Calculated properties

Within r²SCAN, BAM (AlMgB14) is found to have an aluminum 3p density of states at the Fermi energy per eV per aluminum atom of 0.073 and a boron 2p density of states at the Fermi energy per eV per boron atom of 0.054.
Within r²SCAN, triclinic Au3Pt2Pd6 in P-1 is found to have a palladium 4d density of states at the Fermi energy per eV per palladium atom of 1.09, a platinum 5d density of states at the Fermi energy per eV per platinum atom of 1.45 and a gold 5d density of states at the Fermi energy per eV per gold atom of 0.25.
Within r²SCAN, orthorhombic IrZrHf2 in Cmcm is found to have a hafnium 5d density of states at the Fermi energy per eV per hafnium atom of 1.07, a zirconium 4d density of states at the Fermi energy per eV per zirconium atom of 1.51 and an iridium 5d density of states at the Fermi energy per eV per iridium atom of 0.41.
monoclinic Np2Tl3KTe6 in C2/m was studied in r²SCAN+rVV10, where its thallium 6s density of states at the Fermi energy per eV per thallium atom equals 0.17, its thallium 6p density of states at the Fermi energy per eV per thallium atom equals 0.026, its neptunium 6d density of states at the Fermi energy per eV per neptunium atom equals 0.14, its neptunium 5f density of states at the Fermi energy per eV per neptunium atom equals 0.64, its tellurium 5s density of states at the Fermi energy per eV per tellurium atom equals 0.006 and its tellurium 5p density of states at the Fermi energy per eV per tellurium atom equals 0.34.